## intermediate minimum along the Sc-O bond cleavage of Sc(OH)<sub>2</sub>(H<sub>2</sub>O)-OSc(OH)<sub>2</sub>(H<sub>2</sub>O) (a model cluster of Sc<sub>2</sub>O<sub>3</sub>) by HF with H<sub>3</sub>O⁺ in aqueous solution, 3 further explicit waters, etchant at 1 mol/L, its parts already together, a path on which the metal first binds the new group; at this point: with the bond whole and a new group other than water on the metal
ωB97M-V/SMD//B3LYP-D4 results
Wiberg bond index of the Sc–O bond to the leaving group: 0.40